r2SCAN gives a (100)-oriented surface of tetragonal Al3Ti [I4/mmm] (D0_22, 15.3 Å thick slab, (1×1) cell relaxed, cut at an interplanar spacing of 1.91 Å, mixed Ti/Al termination on both sides, for the Al atom at depth 1.92 Å beneath the topmost atom) (remark: r2SCAN probably overstates the clean faces' magnetism) an outward displacement from the ideal bulk position of 0.03 Å, an in-plane displacement from the bulk position of 0.00 Å, a partial charge from Bader analysis of -0.27 e and a shortest Al-Ti interatomic distance of 2.69 Å.
r2SCAN gives a (11-20)-oriented surface of hexagonal Hf [P63/mmc] (slab thickness 16.0 Å, 1×1 surface unit cell, geometry optimized, interplanar distance at the cut 1.60 Å, uppermost Hf atom) (remark: r2SCAN probably overstates the clean faces' magnetism) an outward displacement from the ideal bulk position of -0.15 Å, an in-plane displacement from the bulk position of 0.14 Å, a partial charge from Bader analysis of -0.31 e and a nearest-neighbour Hf-Hf distance of 2.986 Å.
r2SCAN predicts that a (100)-oriented surface of cubic Ni3Si [Pm-3m] (L12 structure, 17.3 Å slab, relaxed in the 1×1 cell, cut between atomic planes 1.73 Å apart, with Ni and Si outermost on one side and Ni on the other, on the side cut with Ni and Si outermost, for the Si atom 0.20 Å below the outermost atom) (remark: r2SCAN probably overstates the clean faces' magnetism) has an outward displacement from the ideal bulk position of -0.12 Å, an in-plane displacement from the bulk position of 0.00 Å, a partial charge from Bader analysis of 0.30 e, a shortest Si-Ni interatomic distance of 2.346 Å and an atomic magnetic moment of 0.00 μB.
PBEsol gives the [0001] step on the (10-10) surface of hexagonal Co [P63/mmc] ((2-1-10) vicinal slab, no reconstruction, step height 1 layer, terrace width 3.7 Å, short first interlayer spacing on the terrace, lowest-energy step-edge termination (PBEsol), minimum coordination number 7 at Co, mean for Co sites of coordination number 7 within 2.92 Å) a z − z_bulk (z along the outward normal of the vicinal surface) of -0.08 Å, an average bond length change relative to bulk of -2.2 %, a mean energy of the filled d states (E_F set to zero) of -2.19 eV and an atomic magnetic moment of 1.88 μB.
r2SCAN gives the (110) surface of BAs [F-43m] (18.6 Å slab, relaxed in the 1×1 cell, cut between atomic planes 1.69 Å apart, with B and As outermost on both sides, for the As atom 1.86 Å below the outermost atom) an outward displacement from the ideal bulk position of 0.00 Å, an in-plane displacement from the bulk position of 0.02 Å, a partial charge from Bader analysis of -0.20 e and a shortest As-B interatomic distance of 2 Å.
r2SCAN gives a (10-10)-oriented surface of hexagonal Y [P63/mmc] (slab thickness 16.0 Å, 1×1 surface unit cell, geometry optimized, interplanar distance at the cut 2.13 Å, uppermost Y atom) (remark: a lower, probably false magnetic state was set aside) an outward displacement from the ideal bulk position of -0.10 Å, an in-plane displacement from the bulk position of 0.00 Å and a nearest-neighbour Y-Y distance of 3.56 Å.
PBEsol gives the open [11-2] step on the (111) surface of NiSi2 (fluorite structure, unreconstructed, terraces ending in a complete Si-Ni-Si layer, single-layer step on the vicinal (375) surface with 9.5 Å terraces, third-lowest-energy edge termination in PBEsol at midway chemical potentials, least-coordinated atom Ni with 4 neighbours, 1 Si deficit per step period relative to bulk stoichiometry, averaged over the Si atoms with 6 neighbours within 2.80 Å) a z − z_bulk (z along the outward normal of the vicinal surface) of -0.13 Å and an average bond length change relative to bulk of -1.9 %.
PBEsol gives the A step (close-packed, with a square microfacet) on the Ti-ended (111) surface of TiN [Fm-3m] (unreconstructed, one layer high, from the vicinal (223) surface with terraces 12.0 Å wide, lowest-energy edge termination in PBEsol at midway chemical potentials, whose least coordinated atom is N with 3 neighbours, with 1.3 more N atoms per period than the crystal and its terraces would have, for the Ti atom with 5 neighbours within 2.53 Å) a z − z_bulk (z along the outward normal of the vicinal surface) of 0.07 Å, an average bond length change relative to bulk of -2.4 % and a mean energy of the filled d states (E_F set to zero) of -3.36 eV.
r2SCAN predicts that the (111) surface of ZnSe [F-43m] (19.6 Å slab, relaxed in the 1×1 cell, cut between atomic planes 2.45 Å apart, with Zn outermost on one side and Se on the other, on the side cut with Se outermost, for the outermost Se atom) (remark: may depend on the slab's thickness) has an outward displacement from the ideal bulk position of 0.10 Å, an in-plane displacement from the bulk position of 0.00 Å, a partial charge from Bader analysis of -0.66 e and a shortest Se-Zn interatomic distance of 2.457 Å.
PBEsol gives the [1-11] step on the (110) surface of WSi2 (C11b-type, single-height unreconstructed step, vicinal (4 3 -1) slab, terrace width 13.7 Å, 3rd most stable step-edge termination in PBEsol with chemical potentials at the midpoint of their range, lowest-coordinated atom W (CN = 5), Si-deficient by 1 atom per step period relative to stoichiometry, Si site with CN = 9 (cutoff 3.13 Å)) a z − z_bulk (z along the outward normal of the vicinal surface) of 0.04 Å and an average bond length change relative to bulk of -0.3 %.
PBEsol gives the [-111] step on the (211) surface of cubic W [Im-3m] (vicinal (734), 15.6 Å terraces, step height 1 ML, no reconstruction, W site with CN = 10 for r_cut = 3.28 Å) a z − z_bulk (z along the outward normal of the vicinal surface) of -0.09 Å, an average bond length change relative to bulk of -1.7 % and a mean energy of the filled d states (E_F set to zero) of -2.50 eV.
r2SCAN gives the (111) surface of CuAu [P4/mmm] (L10 structure, 15.6 Å slab, relaxed in the 1×1 cell, cut between atomic planes 2.23 Å apart, with Cu and Au outermost on both sides, for the Cu atom 2.22 Å below the outermost atom) an outward displacement from the ideal bulk position of 0.07 Å, an in-plane displacement from the bulk position of 0.15 Å, a partial charge from Bader analysis of 0.37 e and a shortest Cu-Au interatomic distance of 2.678 Å.
PBEsol predicts that a kink in the [1-11]-oriented step on the (110) surface of cubic AlNi [Pm-3m] ((6 5 -2) vicinal cut, unreconstructed, kinks 8.3 Å apart, terraces 7.7 Å, Al-rich kink by 0.5 atoms relative to the crystal and its terraces, mean over Ni atoms having 10 neighbours inside 2.98 Å) has a z − z_bulk (z along the outward normal of the vicinal surface) of -0.12 Å, an average bond length change relative to bulk of -2.0 % and a mean energy of the filled d states (E_F set to zero) of -1.96 eV.
r2SCAN gives the (0001) surface of ZnO [P63mc] (wurtzite structure, 20.9 Å slab, relaxed in the 1×1 cell, cut between atomic planes 1.98 Å apart, with Zn outermost on one side and O on the other, on the side cut with O outermost, for the outermost O atom) (remark: may depend on the slab's thickness) an outward displacement from the ideal bulk position of -0.28 Å, an in-plane displacement from the bulk position of 0.00 Å, a partial charge from Bader analysis of -1.15 e and a shortest O-Zn interatomic distance of 1.898 Å.
r2SCAN predicts that a (111)-oriented surface of cubic AlIr [Pm-3m] (slab thickness 15.5 Å, 1×1 cell, relaxed, interplanar spacing at the cleavage plane 0.86 Å, terminations Al and Ir, Ir side, Ir site at depth 1.56 Å from the outermost atom) (remark: r2SCAN probably overstates the clean faces' magnetism) has an outward displacement from the ideal bulk position of -0.05 Å, an in-plane displacement from the bulk position of 0.00 Å, a partial charge from Bader analysis of -1.69 e and a shortest Ir-Al interatomic distance of 2.514 Å.
PBEsol gives a kink in the {100}-microfaceted close-packed step (A step) on the (111) surface of cubic Ni [Fm-3m] (8-fold coordinated Ni site (neighbors within 2.94 Å) on vicinal (9 7 13) with 8.2 Å wide terraces and a kink–kink distance of 6.1 Å, no reconstruction) a z − z_bulk (z along the outward normal of the vicinal surface) of -0.08 Å, an average bond length change relative to bulk of -1.1 %, a mean energy of the filled d states (E_F set to zero) of -1.76 eV and an atomic magnetic moment of 0.71 μB.